Simulation summary

Task: estimate the DFT (r2SCAN) result for a sulfur–oxygen defect pair (S<sub>C</sub>–O<sub>C</sub>) in 4H-carborundum (4H polytype, charge 0, on the C site with 4 Si at 1.89 Å and the C site with 4 Si at 1.88 to 1.90 Å) (remark: such values missed their lab check; the frozen core may make Si's shifts 10 to 20% too large).
Answer: ΔE<sub>B</sub>(Si 2p) w.r.t. perfect bulk (initial-state approx., 1 atom, 1.8 Å from defect center) -0.15 eV, ΔE<sub>B</sub>(Si 2p) w.r.t. perfect bulk (initial-state approx., 1 atom, 2.2 Å from defect center) 0.61 eV, initial-state Si 2p ΔBE referenced to the defect-free host (1 atom, distance to defect center 2.6 Å, algebraic minimum over 2 nonequivalent sites at that distance) 0.29 eV, initial-state chemical shift of the silicon 2p binding energy, referenced to the perfect lattice, for the atom with the higher value of 2 distinct kinds lying 2.6 Å from the centre of the defect 0.54 eV, ΔE<sub>B</sub>(Si 2p) w.r.t. perfect bulk (initial-state approx., 1 atom, 2.9 Å from defect center) -0.55 eV and ΔE<sub>B</sub>(Si 2p) w.r.t. perfect bulk (initial-state approx., 1 atom, 3.1 Å from defect center) 0.06 eV